First-principles data

[DFT-r2SCAN] YB₂C₂ (001) surface (P4/mbm), outermost layer a half-occupied layer of Y, subsurface B₂C₂: outward relaxation of surface Y atoms relative to the slab center = -0.15 angstrom
[DFT-r2SCAN] low-temperature LaIr₂Si₂ (001) surface, outermost layer a half-occupied layer of La, subsurface Si: outward relaxation of surface La atoms relative to the slab center = -0.27 angstrom
[r2SCAN+rVV10] Ti₂TeSe₆ (201̄) surface (C2/m), outermost layer 3 Se, subsurface Ti₂Te: outward relaxation of surface Se atoms relative to the slab center = 0.01 angstrom
[DFT-r2SCAN] CePtAl4Ge2 (R-3m), (10-14) surface, ending in Al over Al and Ge: outward relaxation of surface Al atoms relative to the slab center = -0.30 angstrom
[DFT-r2SCAN] Ti8GaC4 (I4/m), (110) surface, ending in half a plane of Ga over Ti: outward relaxation of surface Ga atoms relative to the slab center = -0.46 angstrom
[DFT-r2SCAN] AlB₂ (101̄1) surface (P6/mmm), outermost layer B, subsurface Al: outward relaxation of surface B atoms relative to the slab center = -0.17 angstrom
[DFT-r2SCAN] Al₈Ge (100) surface (I4/mmm), outermost layer a half-occupied layer of Al₂Ge, subsurface 3 Al: outward relaxation of surface Al atoms relative to the slab center = -0.21 angstrom, outward relaxation of surface Ge atoms relative to the slab center = -0.16 angstrom
[r2SCAN+rVV10] HgCdS2 (Pna21), (100) surface, ending in HgCdS2 over HgCdS2: outward relaxation of surface S atoms relative to the slab center = 0.20 angstrom, outward relaxation of surface Hg atoms relative to the slab center = -0.60 angstrom, outward relaxation of surface Cd atoms relative to the slab center = -0.61 angstrom
[DFT-r2SCAN] Bi₂CuO₄ (001) surface (P4/ncc), outermost layer CuO₄, subsurface 4 Bi: outward relaxation of surface O atoms relative to the slab center = -0.18 angstrom, outward relaxation of surface Cu atoms relative to the slab center = -0.07 angstrom
[r2SCAN+U+rVV10] In₂CrTiF₈ (11̄1) surface (P1̄), outermost layer a half-occupied layer of In₂F₂, subsurface F, F, F, CrTi, F, F, F and In₂F₂: outward relaxation of surface F atoms relative to the slab center = -0.17 angstrom, outward relaxation of surface In atoms relative to the slab center = -0.12 angstrom
[r2SCAN+rVV10] BaPd₂Bi₂ (100) surface (P2₁/m), outermost layer Pd, subsurface BaPdBi: outward relaxation of surface Pd atoms relative to the slab center = -0.71 angstrom
[DFT-r2SCAN] V₃Mo₃Sb₂ (011̄2) surface (R32), outermost layer Sb, subsurface VMo: outward relaxation of surface Sb atoms relative to the slab center = 0.08 angstrom
[r2SCAN+U] NiNb₂O₆ (110) surface (P4₂/mnm), outermost layer 2 O, subsurface O: outward relaxation of surface O atoms relative to the slab center = -0.07 angstrom
[DFT-r2SCAN] HfZrO4 (I41md), (100) surface, ending in O over HfZrO2: outward relaxation of surface O atoms relative to the slab center = 0.00 angstrom
[DFT-r2SCAN] BGO (Bi₄Ge₃O₁₂), (100) surface plane, outermost layer a half-occupied layer of Ge, subsurface 2 O: outward relaxation of surface Ge atoms relative to the slab center = -0.17 angstrom
[r2SCAN+rVV10] BiSbS₃ (100) surface (Pnma), outermost layer S, subsurface Sb: outward relaxation of surface S atoms relative to the slab center = 0.09 angstrom
[r2SCAN+rVV10] ZrS₃ (170) surface (Cmcm), outermost layer S, subsurface S, Zr, S, S, S, S, Zr, S and Zr: outward relaxation of surface S atoms relative to the slab center = -0.27 angstrom
[DFT-r2SCAN] CoAs2 (P21/c), (001) surface, ending in As over As and Co: outward relaxation of surface As atoms relative to the slab center = -0.29 angstrom
[DFT-r2SCAN] SrAlO(BO₃) (Pccn), (010) surface plane, outermost layer O, subsurface Sr, O and B: outward relaxation of surface O atoms relative to the slab center = -0.09 angstrom
[DFT-r2SCAN] PtB (101) surface (I4/mmm), outermost layer Pt, subsurface B: outward relaxation of surface Pt atoms relative to the slab center = -0.22 angstrom
[DFT-r2SCAN] EuSi₂ (001) surface (I4₁/amd), outermost layer a half-occupied layer of Si, subsurface a half-occupied layer of Si and Eu: outward relaxation of surface Si atoms relative to the slab center = 0.19 angstrom
[DFT-r2SCAN] Pt₄Si (113) surface (P4/nmm), outermost layer 2 Pt, subsurface Si: outward relaxation of surface Pt atoms relative to the slab center = -0.17 angstrom
[r2SCAN+rVV10] C₇H₉BrCuN (111) surface (C2/c), outermost layer H (out of CH₂), subsurface a half-occupied layer of H, HBr (out of H₂Br), a half-occupied layer of C₂H₂, H (out of H₂Br), a half-occupied layer of H, CH, 2 H, CH (out of CH₂), C, 2 C, CuC, 3 H, C, N and CuCH₂Br: outward relaxation of surface H atoms relative to the slab center = 0.08 angstrom
[DFT-r2SCAN] Ni₃B (010) surface (Pnma), outermost layer Ni, subsurface NiB: outward relaxation of surface Ni atoms relative to the slab center = -0.09 angstrom